Simulation summary

* GeSi9 (space group I-4): GFN1-xTB (tight binding) computed largest Eg near the Fermi energy 0.499 eV, computed E_gap (HOMO-LUMO) 0.499 eV
* MnNiP (space group P-62m), S(P) (next to 6 Mn and 3 Ni), on 1 of 9 sublattice sites: r2SCAN+rVV10 (remark: doubtful: it includes the strain energy of another functional's geometry) energy of substitution 0.8 eV
* WC-type NbN, (11-20)-oriented surface, 5.9 Å thin film: RPBE density of states within about 0.2 eV of the Fermi energy 0.612 states/eV per atom
* ordered InAs0.5Sb0.5 (space group Pmn2_1): PBE+D4 (remark: doubtful: it includes the strain energy of another functional's geometry) formation energy per atom -0.1 eV per atom